Computed values

crystal; space group; functional; bulk modulus B [GPa]
Mg2CoTa2O8; No. 15; r2SCAN+U; 156